First-principles data

With DD-PBE0 on HSE06 geometries, we obtain for Al(Si)-B(Si) in 4H-silicon carbide (4H polytype, charge -1, spin 1/2, on the hexagonal site of Si and the quasi-cubic site of Si, about Cs symmetry, nucleus: C with 1 B at 1.60 Å, 2 Si at 1.86 to 1.87 Å and 1 Al at 2.02 Å, 3.19 Å from the atom with the most spin) a ¹³C Fermi contact term a of 13.6 MHz, a b(¹³C) (where A∥ = a + 2b) of 6.23 MHz and a site spin magnetisation (Voronoi-cell integration) of 0.060 electrons.
Calculations on Mg(C)-v(C) in cubic diamond (carbon) (charge -3, spin 1/2, about Ci symmetry, nucleus: C with 3 C at 1.49 to 1.51 Å and 1 Mg at 2.06 Å, 2.75 Å from the atom with the most spin, mean of 2 alike) with DFT-HSE06 yield a ¹³C Fermi contact term a of 70.9 MHz, a b(¹³C) (where A∥ = a + 2b) of 19.9 MHz, a site spin magnetisation (Voronoi-cell integration) of 0.172 electrons, a l = 0 projected spin population in the atom's PAW sphere of 0.013 electrons and a l = 1 component of the spin population in the atom's PAW sphere of 0.108 electrons.